DFT results

At the r2SCAN level, monoclinic NiK2O3 [C2/c, no. 15] shows a magnetic moment of 0.0 μ_B/atom.

At the r2SCAN level, MnPd3Au5 [Imm2] (remark: the magnetic order is undecided) shows a magnetic moment of 0.5 μ_B/atom.

At the r2SCAN level, cubic Co8Mn3Si5 [Pm-3m, no. 221] shows a maximum local magnetic moment of 3.19 Bohr magnetons, a net magnetization of 1.15 T, a modulus of the electron spin polarization P(E_F) of 100 % and a ferromagnetic stabilization energy relative to the lowest competing magnetic order of 90 meV per magnetic atom.

At the r2SCAN level, InGe3N3 [C2/m] shows a magnetic moment of 0.0 μ_B/atom.

At the r2SCAN level, orthorhombic TaInN [Pmc21, no. 26] shows a theoretical density of 10.54 g cm⁻³, a cohesion energy of 5.90 eV atom⁻¹ and a D(E_F) of 0.22 per eV per atom.

According to r2SCAN, cubic CuTi3 [Pm-3n, no. 223] has a theoretical density of 5.58 g cm⁻³, a cohesion energy of 4.54 eV atom⁻¹ and a D(E_F) of 1.097 per eV per atom.

At the r2SCAN level, YAuF6 [P21/c] shows a magnetic moment of 0.0 μ_B/atom.

According to PET-OMat, harmonic, on a structure that the potential relaxed and DFT didn't, rhombohedral Nb2ZrO5 [R-3, no. 148] has a wavenumber of the lowest-lying q = 0 optical phonon computed with an ML potential (negative for an unstable mode) of 58 cm-1, a highest Γ-point phonon frequency without LO-TO splitting (machine-learning potential) of 788 cm-1, a MLIP-predicted frequency of the softest cell-doubling mode (negative for an unstable mode) of 32 cm-1, a most negative phonon frequency (MLIP, 0 if no imaginary modes) of 0 cm-1, a highest phonon wavenumber calculated with a machine-learning force field of 788 cm-1 and a mean phonon frequency ⟨ω⟩ (MLIP) of 345 cm-1.

According to r²SCAN+rVV10, triclinic Cs8O5N9SeF [P1, no. 1] has a formation energy of -1.0 eV atom⁻¹.

According to r2SCAN, hexagonal Y3BO3N2 [P-6m2, no. 187] has a shear modulus of 44 GPa and an E-modulus of 118 GPa.

At the r2SCAN level, the (01-12) facet of β-sodium azide shows an ionization potential of 5.5 eV.

According to r²SCAN+rVV10, RhHgCd [Pmmm] has a bulk modulus B of 110 GPa.